First-principles data

crystal, system, theory, remark, result
a free-standing (-101) film of 8 cation layers cut from monoclinic (P21/c) ZrO2, "1×2 cell, bare", r2SCAN+rVV10, the same calculation in HSE06 missed its lab check; the k-mesh can miss a band edge, depth of the bulk valence band maximum below the average of the two surface vacuum levels 6.67 eV
unsupported 6-cation-layer HfO2 (100) slab cleaved from the antipolar Pbca phase, "1 O removed from each face of the 26 Å² slab cell with 2 F added for each one, indexed using cell edges of 10.0, 5.2 and 5.0 Å", one-shot HSE06 on r2SCAN+rVV10 orbitals and geometries, not checked against measurements; the k-mesh can miss a band edge, mean ionization potential (IP) of the top and bottom surfaces 9.83 eV; mean electron affinity of the two faces 3.71 eV; calculated bandgap energy (counting any surface states) 6.12 eV